Simulation summary

NH₂ adsorbate on bixbyite In₂O₃(111) bearing 3.4 bridging F per nm² from fluorination, 0.56 intact molecules per nm² by rev-vdW-DF2//r²SCAN+rVV10 (remark: not checked against measurements) -> adsorption energy E_ads (negative = exothermic) -1.09 eV
H interstitial near the Ge(001) interface with Al₂O₃, 2.2 Å into the Ge from interface 2, the lower (001) face of Ge against Al2O3, bonded to 1 O at charge +1, bonded to 1 Ge at charge -1 by TASK (remark: one site in one model; one charge is only metastable; its depth differs with its charge; the same calculation in HSE06 missed its lab check) -> thermodynamic charge-state transition energy (+1/0) from the top of the germanium valence band 1.44 eV, thermodynamic charge-state transition energy (+1/-1) from the top of the germanium valence band 0.89 eV